Computed values

r2SCAN+rVV10 on rev-vdW-DF2 geometries predicts that an ordered monolayer of the thiol C7H8S (R-SH → RS* + ½ H2, R = benzyl) on (100) face of bare copper (remark: not checked against measurements; without the metal adatoms that real thiolates bind; a small difference, which magnifies errors) has an incremental reaction energy per added molecule (3.94 → 4.51 nm⁻², negative if exothermic) of -1.6 eV and an incremental reaction energy per added molecule (4.51 → 5.26 nm⁻², negative if exothermic) of -1.1 eV.